| Compound | Symmetry | Case | Theory | Remark | Midgap formation energy [eV] |
|---|---|---|---|---|---|
| triclinic MgMo3S4 | No. 2 | point defect Va_Mg, under the most favorable growth conditions for the defect | r²SCAN with HSE06 band edges | further charges may be stable | -0.66 |
| 3R-MoSeS | No. 160 | point defect H_i, under the most favorable growth conditions for the defect | r²SCAN+rVV10 with HSE06 band edges | further charges may be stable | 1.87 |
| CaMgGe2O6 | C2/c | Ca vacancy, in the growth that favours it most | r²SCAN with HSE06 band edges | - | 2.03 |
| trigonal Li2Pt(IO3)6 | No. 143 | point defect H_i, chemical potentials set by the host's decomposition products | r²SCAN with HSE06 band edges | further charges may be stable | 0.77 |
| monoclinic Y4C7 | No. 14 | point defect Va_C, 4e site at (0.21, 0.12, 0.95), most favorable growth conditions for the defect | r²SCAN with HSE06 band edges | further charges may be stable | 0.02 |
| monoclinic SrCa3Hf4O12 | No. 6 | point defect Va_Ca, 1b lattice site, (x, y, z) = (0.5, 0.5, 0.41), growth limit where this defect forms most easily | r²SCAN with HSE06 band edges | - | 0.12 |
| monoclinic CaLaAgTe3 | No. 11 | point defect La_Ca, under the most favorable growth conditions for the defect | r²SCAN+rVV10 with HSE06 band edges | - | 0.12 |
| Cs3IO5 | Cmcm | S on O's site, site 8g at 0.19 0.75 0.25, in equilibrium with the phases into which the crystal would decompose | r²SCAN with HSE06 band edges | further charges may be stable | 8.66 |